{"formula": "solid Tm(C2H12B2N)3(thf) (C2H12B2N has SMILES [BH3-][N+]([BH3-])(C)C)", "case": "molecular crystal, space group P21/c, 4 formula units per primitive cell", "xc": "rev-vdW-DF2", "lowest optical phonon wavenumber at Γ [cm-1]": 28}
{"formula": "solid Ti(C4H10Se)2Cl4 (C4H10Se has SMILES CC[Se]CC)", "case": "molecular solid, space group: P21/c, formula units per primitive cell: 4", "xc": "rev-vdW-DF2", "lowest optical phonon wavenumber at Γ [cm-1]": 13}